DFT results

SevenNet-0 (machine-learned potential) predicts that BaCdB2O5 (C2, No. 5) has a lowest zone-centre optic mode frequency (negative when imaginary) of 59.35 cm-1.
DFT-r2SCAN predicts that hexagonal Mn3Ge (P63/mmc) (+1.2% biaxial strain in the (11-20) plane) has a lowest zone-centre optic mode frequency (negative when imaginary) of 111.8 cm-1.